Computed values

According to rev-vdW-DF2, the reaction MoCp(CO)(NO)* → Mo(CO)(NO)* + (Cp)* on Mo(111) (remark: DFT didn't follow the whole path) has a r(Mo···C) of the scissile bond in the transition structure of 2.30 Å, an imaginary frequency of the transition state (magnitude, rigid slab) of 105 1/cm, a transition-state net Bader charge of the adsorbate of -2.29 e and a ΔE_ZPE‡ for the forward reaction of -0.14 eV.
According to rev-vdW-DF2, the band of the antisymmetric Si-O stretch of O bonded to C and Si (mixed with the O-C stretch of CH2 bonded to C and O; skeletal bend at Si bonded to four O; one mode per cell) at the reacting site after the step O-H* + Si(OEt)4 → O-Si(OEt)3* + EtOH on a-InGaZnO4 surface at a coverage of 6.9 OH/nm² (1.2 nm² surface cell) (remark: not checked against measurements; one small patch, and a learned potential made the glass; the product may have lower forms) has an IR intensity per cell from the dynamic dipole normal to the surface of 1.3 km/mol.
According to transition-state theory on r²SCAN+rVV10, the reaction Al-O-H* + TiCl4 → Al-O-TiCl3* + HCl (next cycle's ligand exchange; following O-H* + AlMe3 → O-AlMe2* + CH4 and then O-AlMe2* + H2O → O-AlMe(OH)* + CH4 and then O-AlMe(OH)* + H2O → O-Al(OH)2* + CH4; the grafted Al is bonded to one O and one OH of the surface) on α-cristobalite SiO2(101) surface with 4.9 single silanol groups/nm² (cell area 1.63 nm²) (remark: this method missed its lab check on barriers; the starting surface has a lower form) has a log10 of the number of barrier crossings per second per free site from the gas at 1 Torr and 400 °C of 4.4, a log10(kf/s⁻¹) at 100 °C starting from the adsorbed pre-reaction complex of 5.1, a log10(kf/s⁻¹) at 200 °C starting from the adsorbed pre-reaction complex of 6.9, a log10(kf/s⁻¹) at 300 °C starting from the adsorbed pre-reaction complex of 8.0 and a log10(kf/s⁻¹) at 400 °C starting from the adsorbed pre-reaction complex of 8.8.
At the r²SCAN+rVV10 level, Ru on W's site beside an adatom of H in free-standing monolayer 2H-WSe2 (remark: the same atoms are lower as another defect; a lower bound, as the guest's own compounds aren't counted; not checked against measurements) shows a W-rich formation energy of the neutral defect, with Ru and H chemical potentials set by hcp Ru and gaseous H2 of 2.63 eV and a Se-rich formation energy of the neutral defect, with Ru and H chemical potentials set by hcp Ru and gaseous H2 of 1.00 eV.
At the transition-state theory on r²SCAN+rVV10 with RPBE's prefactor level, a single Zn atom adsorbed at a close-packed step of Ni(100) (remark: this method missed its lab check on barriers) shows a hopping rate per path for step descent at 25 °C of 1.1 s⁻¹, a hopping rate per path for step descent at 100 °C of 360 s⁻¹, a hopping rate per path for step descent at 250 °C of 280000 s⁻¹ and a hopping rate per path for step descent at 400 °C of 1.1e+07 s⁻¹.
According to PBE0-D3(BJ)//ωB97X-D3(BJ), the protonolysis reaction Ga(C2H5)(OH)2(g) + H2O(g) → Ga(OH)3(g) + C2H6(g) (remark: the same calculation in ωB97M-V missed its lab check on activation energies) has an enthalpic barrier at 298 K from infinitely separated reactants along the singlet reaction path of 61.1 kJ/mol.
According to PBEsol on HSE06 geometries, Sr on Hf's site next to interstitial Cu in monoclinic HfO2 [P21/c] (charge 0, spin 1/2, about C1 symmetry, nucleus: O with 1 Cu at 1.91 Å, 2 Hf at 2.04 to 2.14 Å and 1 Sr at 2.36 Å, 1.91 Å from the atom with the most spin) has a ¹⁷O hyperfine coupling (Axx + Ayy + Azz)/3 of -33.7 MHz, an A_dip(¹⁷O) (A∥ = A_iso + 2A_dip) of -18.3 MHz, an e²qQ/h for ¹⁷O of -4.56 MHz and a Voronoi spin population of the atom of 0.111 electrons.
According to DD-RSH-CAM, I on P's site in zinc-blende GaP [F-43m] (remark: a charge may not be stable) has a zero-phonon line (ZPL) for hole capture at q = +1 of 1.77 eV, a lattice reorganization energy λ (h⁺ capture, initial q = +1) of 0.37 eV, a mean phonon energy Eph for capture of a hole by the +1 charge state of 21 meV, a lower bound to the Huang-Rhys S factor for hole capture at a centre in charge state +1 of 17.9, a classical nonradiative hole-trapping barrier (defect charge +1 before capture) of 1.34 eV and an Eem (radiative h⁺ capture, initial charge +1) of 1.40 eV.
According to r²SCAN, Li in an interstitial position (Li_i) in β-gallium(III) oxide [No. 12] (charge +1, Cs symmetry, local vibrational mode: the only one, mainly a stretch of O-Li) has a fraction of the mode's kinetic energy localized on the defect's Li atom of 0.77 and a modal KE fraction (O neighbour, 1.74 Å from defect Li) of 0.14.
According to r²SCAN, an O atom (bonded to 2 In and 2 Zn; 3.80 Å from the defect) at interstitial H (charge +1; as a hydroxyl; nearest metals In at 2.5 Å, Zn at 2.5 Å, Zn at 2.6 Å, Zn at 2.8 Å and Zn at 2.8 Å) in a-InZnO (In:Zn = 1:5) (remark: not checked against measurements; a learned potential made the glass; includes a lasting rearrangement of the glass; without the cell's charged background, about 0.2 eV higher per unit of positive charge; with the core hole its sign may differ) has an initial-state O 1s core-level binding energy shift relative to the O average in the defect-free film of 0.25 eV and an initial-state O 1s core-level binding energy shift relative to the same atom in the defect-free structure of 0.13 eV.
At the HISS level, Mg at the Sn position (MgSn) in rutile tin dioxide [No. 136] (spin magnetic moments of 1 and 0 μB in charge states -1 and -2, respectively) shows a mass-weighted lattice relaxation ΔQ between the -1 and -2 charge states of 3.19 amu^½ Å and a largest atom displacement on changing charge state, -1/-2 of 0.18 Å.
At the DD-PBE0 on HSE06 geometries level, the O–Sc complex (O_i–Sc_Si) in 4H-silicon carbide (4H polytype, charge +1, spin 1, on the quasi-cubic site of Si, about C1 symmetry, nucleus: Sc with 1 O at 2.03 Å and 5 C at 2.08 to 2.63 Å, part of the defect, 2.48 Å from the atom with the most spin) (remark: the ground state is unsure) shows a Voronoi spin population of the atom of 0.156 electrons.
At the GGA-PBEsol level, an isolated W adatom on Cu(111) with 25% Pt in the top layer (remark: the same calculation in r2SCAN+rVV10 missed its lab check on metal adatoms; the adatom is metastable, as it's lower once it enters or rearranges the surface; the added element's arrangement is assumed) shows an Eb of the adatom relative to the free atom (negative = bound) of -4.042 eV.
At the r²SCAN level, interstitial hydrogen near the interface of a HfO2 layer on In-terminated InP(001) (0.5 Å into the amorphous HfO2 from interface 2, the lower cation-terminated (001) face of InP against HfO2, bonded to 1 H at charge +1, bonded to 1 Hf + 1 In at charge -1, Fermi level at the VBM of InP, against H2 molecules) (remark: one site in one model; the defect moves or rebonds away from this site; not checked against measurements) shows a defect formation energy in charge state +1 of -1.38 eV.
According to HSE06-D3(BJ) on r²SCAN+rVV10 geometries, a bilayer of boron phosphide on MoSSe (S-Mo-Se from the bottom) in AbA Cb stacking (sites lettered from the bottom, anions in capitals, strained to a common lattice) (remark: not checked against measurements; sensitive to the layer spacing, which this method didn't relax) has a stacking energy relative to AbA Ba of -31.82 meV per unit cell.
According to HSE06 on r²SCAN geometries, an O atom (bonded to 1 In, 1 Ga and 2 Zn; 2.52 Å from the defect) at interstitial H (charge -1; as H on metal; nearest metals Ga at 1.6 Å, Ga at 1.9 Å, Zn at 3.1 Å, In at 3.1 Å and Ga at 3.4 Å) in amorphous In-Ga-Zn oxide (In:Ga:Zn = 2:1:2) (remark: such values missed their lab check; a learned potential made the glass; usually not the lowest form at this charge; includes a lasting rearrangement of the glass) has a nuclear quadrupole coupling constant C_Q of ¹⁷O of 4.24 MHz.
At the HSE level, O-vacancy defect near the interface of an amorphous Al2O3 film on amorphous InGa3Zn2O8 (2.3 Å into the amorphous InGa3Zn2O8 from interface 2, total charge 0, reaction: the O vacancy + H2 → 2 H on its cations) (remark: one path at one site in one model; only one step of a longer route, starting from an intermediate; not checked against measurements) shows an initial-state energy on the reaction path, measured from the bare neutral site and isolated H2 of 0.97 eV and an apparent activation energy relative to the separated neutral site and gas-phase H2 of 1.50 eV.
According to rev-vdW-DF2//r²SCAN+rVV10, the reaction NH3(g) + C2H5* → NH2* + C2H6(g) (exchange with a surface group; the molecule's H atom bonds to the surface group's C atom, and the rest of the molecule stays on the surface) at a surface Ga atom on otherwise unpassivated GaN(10-10) surface (N-H at a neighbouring site, 1.32 nm² periodic surface cell) (remark: not checked against measurements) has an energy of adsorption before reaction, with negative values for bound states of -1.52 eV, an energy of reaction between isolated reactants and isolated products of -0.46 eV and an energy change from separated reactants to products still adsorbed on the surface of -0.19 eV.
At the PBEsol on rescaled r²SCAN geometries level, migration of the Cl interstitial in molybdenum phosphide (MoP) [No. 187] (the diffusing chlorine pushes a host phosphorus atom off its site and takes its place along the way) (remark: not checked against measurements; the small cell strains the saddle, raising its energy; reaching this path from the most stable site may cost more) shows an Em (3D diffusion, without ZPE) of 2.55 eV and an Em for 3D diffusion (incl. r2SCAN ZPE) of 2.52 eV.
According to r²SCAN, zinc atom replacing rhodium at the Σ3 [1-10](112) symmetric tilt grain boundary in RhAl of CsCl type (most compressed Rh substitutional site, solute coverage 1/0.87 nm⁻²) (remark: not checked against measurements) has a solute segregation energy, referenced to a substitutional site in bulk RhAl (negative values favour segregation) of -0.13 eV.
According to r²SCAN on HSE06 geometries, Ag at the Si position (AgSi) in zinc-blende SiGe (an ordered alloy, charge +1, spin 1, about Cs symmetry, nucleus: Si with 4 Ge at 2.40 Å, 10.05 Å from the atom with the most spin, mean of 2 alike) (remark: the isotropic part lacks core polarization) has a ²⁹Si a_iso of -4.77 MHz and a ²⁹Si anisotropic HFCC A_aniso (A∥ = A_iso + 2A_aniso) of -1.22 MHz.
At the DD-PBE0 on HSE06 geometries level, N on O's site next to Zn on In's site in bixbyite In2O3 [Ia-3] (charge +2, spin 1, on the In site with 6 O at a mean 2.19 Å, about C1 symmetry) (remark: such values missed their lab check; not corrected for spin contamination) shows a DSS of 34330 MHz and an absolute value of the rhombic ZFS parameter E (spin-spin part) of 364 MHz.
At the r²SCAN level, As on O's site at the threading edge (a-type) dislocation in ZnO [P63mc] (Burgers vector 1/3⟨11-20⟩, line along [0001], glide plane (1-100), core structure: 8 ring, one defect per 10.4 Å of line) (remark: not checked against measurements) shows a (+1/-1) transition level above the bulk valence band maximum for the defect at the dislocation core of 1.07 eV.
At the LC-ωPBE-D3(BJ)/SMD//B3LYP-D4 level, Si-N bond breaking by H2O (NH3-assisted, aqueous, Si3N4 cluster model Si(NH2)(OH)2-N(SiH3)2) (microsolvated by 3 extra waters, 1 mol/L etchant, associative route) (remark: this method missed its lab check; the change with temperature is unreliable; ωB97M-V's Si-N barriers are far below those from measured etch rates) shows a log10(k_Eyring/s⁻¹) per bond at 80 °C with 1 mol/L etchant of 1.8.